Simulation summary

adsorbate-free Pt(110), recoil ejection of Pt from the surface, outward impulse perpendicular to the surface on the uppermost Pt atom with 7 Pt–Pt bonds to the slab, recoil energy 6.973 eV, 0 K cell of area 0.87 nm², single simulation | r2SCAN molecular dynamics | Pt rise (t = 236.06 fs) 3.53 angstrom | Pt rise (t = 314.06 fs) 4.00 angstrom